Calculated properties

Q: What does PBEsol give for SnTaF₆ in Fm3̄m (keeping the FeTaF₆ lattice) (remark: without LO-TO splitting)?
A: The ω_max(Γ) is 774 1/cm.